Simulation summary

- Si2Cl6 adsorbed on the clean m-ZrO2(-111) surface, intact molecule, surface coverage 0.75 nm^-2: HSE06-D3//r2SCAN+rVV10 (remark: not checked against measurements; at best metastable, as a reacted form is lower in r2SCAN+rVV10) adsorption energy (negative if bound) -2.45 eV
- vacuum-separated Hf0.5Zr0.5O2 (101) slab containing 8 cation planes and constructed from the non-centrosymmetric orthorhombic structure (space group Pca2_1), +3% in-plane biaxial strain, no adsorbates, polar axis along [001], Hf and Zr on alternating planes: r2SCAN+rVV10 (remark: not checked against measurements; it may have no barrier to the lower form; only metastable) mean cation Bader charge in cation layer 1 (counted from the polarization's positive face) 2.56 e, mean cation Bader charge in cation layer 2 (counted from the polarization's positive face) 2.65 e, mean cation Bader charge in cation layer 3 (counted from the polarization's positive face) 2.66 e, mean cation Bader charge in cation layer 4 (counted from the polarization's positive face) 2.67 e, mean cation Bader charge in cation layer 5 (counted from the polarization's positive face) 2.67 e, mean cation Bader charge in cation layer 6 (counted from the polarization's positive face) 2.68 e
- Al0.83Sc0.17N (wurtzite), Lu content 2.08% of cation sites, no applied stress, one SQS realization with cell contents Al39Sc8LuN48, uniformly poled (one domain): r2SCAN+rVV10 (remark: not checked against measurements) elastic constant C11 344 GPa, elastic constant C12 145 GPa, elastic constant C13 126 GPa, elastic constant C33 280 GPa, elastic constant C44 106 GPa
- extra Mo atom in organosilicate glass (SiCOH) with one methyl group to three Si, charge state q = +2, electron chemical potential at midgap, average over the cells' most stable sites: PBEsol on r2SCAN geometries (remark: not checked against measurements; the glass is a bond-switching model) solution energy (against bulk Mo) 6.51 eV, solution energy (against a free Mo atom) -0.61 eV
- gas-phase formation of MoHCl4 and SiH3SiH2Cl from MoCl5 and Si2H6 via ligand exchange: transition-state theory with Eckart tunneling on PW6B95-D3(BJ)//ωB97X-D3(BJ) (remark: not checked against measurements) log10 of the rate constant in cm³ molecule⁻¹ s⁻¹ (100 °C, high-pressure limit) -20.8, log10 of the rate constant in cm³ molecule⁻¹ s⁻¹ (200 °C, high-pressure limit) -19.5, log10 of the rate constant in cm³ molecule⁻¹ s⁻¹ (300 °C, high-pressure limit) -18.7, log10 of the rate constant in cm³ molecule⁻¹ s⁻¹ (400 °C, high-pressure limit) -18.1
- Ga2O3 with an amorphous structure, O atom (neighbours Ga at 1.90 Å (which has 4 O), Ga at 1.93 Å (5 O), Ga at 1.93 Å (4 O)), melt-quench model no. 2, without defects: r²SCAN (remark: not checked against measurements; a learned potential made the glass) initial-state O 1s binding-energy shift (relative to its element's mean in the defect-free film) 0.47 eV
- cubic AlIr (No. 221), S bound to the Ir vacancy, 8 Al and 1 Ir around the sulfur atom: r²SCAN (remark: the real crystal is probably full of vacancies, unlike this ideal one) vibrational energy ħω of S in the fixed host (lowest of three modes) 27 meV, vibrational energy ħω of S in the fixed host (middle of three modes) 27 meV, vibrational energy ħω of S in the fixed host (highest of three modes) 35 meV
- cubic AlAgLi2 (No. 216): LAK (remark: not checked against measurements) ballistic conductance per area (across the (001) plane) 0.851 ×10¹⁵ S/m², ballistic conductance per area (across the (110) plane) 0.830 ×10¹⁵ S/m², ballistic conductance per area (across the (111) plane) 0.860 ×10¹⁵ S/m², ballistic conductance per area (mean over all planes) 0.847 ×10¹⁵ S/m²
- surface-bound Ti(CH3)Cl3 on silicon-terminated C54-TiSi2(111): detailed balance with unit sticking on optB88-vdW//rev-vdW-DF2 (remark: the same calculation in rev-vdW-DF2 missed its lab check on binding energies; some starts fell apart, so it may be short-lived) log10 of the desorption rate constant in s⁻¹ (200 °C) 6.7, log10 of the desorption rate constant in s⁻¹ (300 °C) 8.6, log10 of the desorption rate constant in s⁻¹ (400 °C) 9.9
- aqueous cleavage of the Ge-N bond of Ge(OH)3-NHGeH3 (a cluster model of germanium oxynitride) by HF2⁻, extra explicit waters: 3, etchant: 1 M, mechanism: associative: ωB97M-V/C-PCM//B3LYP-D4 (remark: this method missed its lab check) Gibbs energy barrier at 25 °C (largest rise from the reactants or any minimum reached first) 34.7 kJ/mol, log10 of the Eyring rate per bond in s⁻¹ (25 °C, 1 mol/L of etchant) 6.7
- Cl at the Σ5 (310)[001] symmetric tilt grain boundary in fcc Cu, one solute atom per 0.81 nm²: RPBE (remark: only its sign in r2SCAN was checked against measurements) Rice-Wang change in the work of separation per solute atom (negative if embrittling) (solute at its most stable site on either fracture surface) -2.74 eV
- H/Si(111) at 1 ML coverage (one H atop each surface Si), band of the bend of SiH bonded to three Si (18 modes per cell), cell covering 1.2 square nanometres: rev-vdW-DF2 harmonic wavenumber (intensity-weighted mean) 598 cm-1